DFT results

When substitutional Ir on the Si site in 4H-silicon carbide (4H polytype, charge -2, spin 3/2, on the hexagonal site of Si, about C3v symmetry, nucleus: Si with 4 C at 1.83 to 1.90 Å, 3.09 Å from the atom with the most spin, mean of 3 alike) is calculated with HSE06 hybrid DFT (remark: the isotropic part lacks core polarization), the weakest principal silicon-29 hyperfine coupling is -8.43 MHz, the ²⁹Si A-tensor principal component of second-largest magnitude is -9.06 MHz and the largest-magnitude principal value of the ²⁹Si hyperfine tensor is -9.88 MHz.